First-principles data

crystal, case, method, remark, equilibrium charge state for EF = E_VBM of 4H-SiC [e], stable charge state at the CBM of 4H-SiC [e]
Si vacancy (V_Si) near the interface of SiO₂ with the polar basal faces of 4H-SiC, "in 4H-SiC, 6.4 Å from C-face SiO₂/4H-SiC(0001̄) interface 2, site coordinated by 4 C", TASK, one site in one model; shallow levels aren't counted; the defect moves or rebonds away from this site, 2, -4